Compound, Space group, Functional, Average volume per atom [Å³/atom]
PdGeS3, "C2/m, #12", r2SCAN+rVV10, 21.4